Computed values

Mg$_{3}$NiIn intermetallic (space group C2/m, No. 12) by r2SCAN -> average partial charge on magnesium by Bader partitioning 1.37 e, average partial charge on nickel by Bader partitioning -2.98 e, average partial charge on indium by Bader partitioning -1.12 e
scheelite-type O₄OsRb by HSE06 -> calculated band gap 1.80 eV
Sr$_{8}$In$_{2}$Sn intermetallic (space group C2/m, No. 12) by r2SCAN -> density of states at the Fermi level with spin-orbit coupling 0.36 per eV per atom
LaZn$_{2}$Al$_{3}$ intermetallic (space group P6/mmm, No. 191) by r2SCAN -> unscreened Drude plasma energy 6.00 eV, lowest plasmon energy ħω_pl 13.36 eV, plasmonic figure of merit −ε′/ε″ at 633 nm 0.29, α$_{s}$ (opaque sample) 31 %, fraction of daylight transmitted by a 10-nm-thick film 16 %, width of the hyperbolic frequency range 0.00 eV
RbTl(CO3)2 (space group C2/c) by r²SCAN shifted to the HSE06 gap -> optical absorption edge at 1 μm⁻¹ (direct transitions only) 3.84 eV, calculated E$_{onset}$ − E$_{g}$ 0.53 eV, optical absorption edge at 10 μm⁻¹ (direct transitions only) 4.00 eV, direct absorption coefficient at 589 nm 0.00 per μm, ideal solar cell efficiency η (thickness L = 0.5 μm, direct absorption) 0.2 %
PdZn$_{3}$ intermetallic (space group Pmmn, No. 59) by r2SCAN -> 4d-projected electron count per Pd site in the occupied bands 9.6, DOS-weighted average of E − E$_{F}$ over occupied Pd 4d states -3.54 eV, 3d-projected electron count per Zn site in the occupied bands 10, DOS-weighted average of E − E$_{F}$ over occupied Zn 3d states -7.74 eV
Ca$_{3}$ZnSi$_{2}$ (calcium zinc silicide) (space group Pnma, No. 62) by r2SCAN -> average partial charge on calcium by Bader partitioning 1.36 e, average partial charge on zinc by Bader partitioning -0.41 e, average partial charge on silicon by Bader partitioning -1.83 e
monoclinic Na₂Rh₂US₆ (space group C2/m) by r2SCAN -> m$_{e}$* at 6° from a 1.1 m_0, electron effective mass along b 1.1 m_0, electron effective mass at 6° from the normal to the ab plane 3.2 m_0
SrAu6Bi2 (space group Immm) by r2SCAN -> PDOS(E$_{F}$) of strontium 4d orbitals per eV per atom of Sr 0.31, PDOS(E$_{F}$) of gold 5d orbitals per eV per atom of Au 0.078, PDOS(E$_{F}$) of bismuth 6s orbitals per eV per atom of Bi 0.019, PDOS(E$_{F}$) of bismuth 6p orbitals per eV per atom of Bi 0.73
BeCr$_{2}$S$_{4}$ (beryllium chromium sulfide) (space group Fd$\bar{3}$m, No. 227) by r2SCAN -> electron effective mass m* 0.91 m_0
KCeCr$_{2}$O$_{8}$ (potassium cerium chromium oxide) (space group P$\bar{3}$m1, No. 164) by r²SCAN+U -> local magnetic moment on Ce 0.94 μB
PdAsS (space group Pmn21) by r2SCAN -> plasma frequency ω$_{p}$ 3.99 eV, root-mean-square Fermi velocity 4.39 ×10⁵ m/s, ρ$_{0}$ × λ 15.3 ×10⁻¹⁶ Ω m², smallest intraband plasma frequency 3.68 eV, highest plasma frequency ω$_{p}$ in any direction 4.40 eV, resistivity–mean free path product along the best axis 12.6 ×10⁻¹⁶ Ω m²